r²SCAN predicts that Nb3WCr8 (#156) has a total magnetic moment per atom of 0.00 μ_B/atom.
r²SCAN gives Y2MnNi4Ge3 (#115) a total magnetic moment per atom of 0.00 μ_B/atom.
r²SCAN predicts that Fe4Pt5Ag (#123) has a total magnetic moment per atom of 1.46 μ_B/atom.
r²SCAN predicts that LaScCo10 (#47) has a total magnetic moment per atom of 1.30 μ_B/atom.
r2SCAN+rVV10 gives FrReBr6 (#15) a total magnetic moment per atom of 0.25 μ_B/atom.
r²SCAN predicts that Ti6InSi (P-6m2) has a total magnetic moment per atom of 0.00 μ_B/atom.
r2SCAN+U predicts that Rb2VF5 (#123) has a total magnetic moment per atom of 0.00 μ_B/atom.
r2SCAN+rVV10 predicts that K4Ce3HfSe8 (#166) has a total magnetic moment per atom of 0.24 μ_B/atom.
r2SCAN+rVV10 predicts that UGe3S6 (#11) has a total magnetic moment per atom of 0.20 μ_B/atom.
r²SCAN gives high-pressure cubic palladium(II) fluoride a total magnetic moment per atom of 0.00 μ_B/atom.
r²SCAN gives VMnAs2 (#164) a total magnetic moment per atom of 1.08 μ_B/atom.
r2SCAN+U predicts that RbCdCrF6 (#74) has a total magnetic moment per atom of 0.00 μ_B/atom.
r²SCAN gives La4MgFe (#71) a total magnetic moment per atom of 0.13 μ_B/atom.
r²SCAN gives CuMg2F6 (Cmce) a total magnetic moment per atom of 0.11 μ_B/atom.
r²SCAN predicts that EuAl2O(BO3)2 (#155) has a total magnetic moment per atom of 0.58 μ_B/atom.
r²SCAN predicts that CoNiB (#43) has a total magnetic moment per atom of 0.15 μ_B/atom.
r²SCAN gives Fe4Rh15Ir (P4/mmm) a total magnetic moment per atom of 0.00 μ_B/atom.
r²SCAN gives CaY3Mg2 (#123) a total magnetic moment per atom of 0.00 μ_B/atom.
r2SCAN+rVV10 gives Bi2Cu2ScO4Se2 (#139) a total magnetic moment per atom of 0.00 μ_B/atom.
r²SCAN predicts that Ti8IrAl2 (#71) has a total magnetic moment per atom of 0.00 μ_B/atom.
r2SCAN+rVV10 predicts that CoC6O2N6H8 (#12) has a total magnetic moment per atom of 0.13 μ_B/atom.
r²SCAN predicts that Ce2Ni5B4 (#12) has a total magnetic moment per atom of 0.00 μ_B/atom.
r²SCAN gives TlNi2S2 (I4/mmm) a total magnetic moment per atom of 0.00 μ_B/atom.
r²SCAN gives Y5In2Bi (I4/mcm) a total magnetic moment per atom of 0.27 μ_B/atom.